First-principles data

When a recoiling O atom in HfO2 (monoclinic baddeleyite structure, axes a < b < c, β = 99°, bonded to 4 Hf, 192-atom cell at 0 K, kicked about 3° off [001], 50° from pointing at a bonded neighbour, on a line that passes 0.2 Å from the O atom 2.6 Å ahead, one trajectory after a recoil of 20.6 eV) is calculated with r²SCAN molecular dynamics (remark: may be off, as a trajectory didn't conserve energy well), the time of the highest potential energy is 99.7 fs, the distance of the struck atom from its site (at the highest potential energy) is 2.36 Å, the closest Hf-Hf approach in the cell is 2.87 Å, the closest Hf-O approach in the cell is 1.70 Å and the closest O-O approach in the cell is 1.31 Å.